First-principles data

| formula | space group | functional | calculated band gap with spin-orbit coupling [eV] |
|---|---|---|---|
| AuAg₂AsSe₄ | I4̄ | r2SCAN+rVV10 | 0.00 |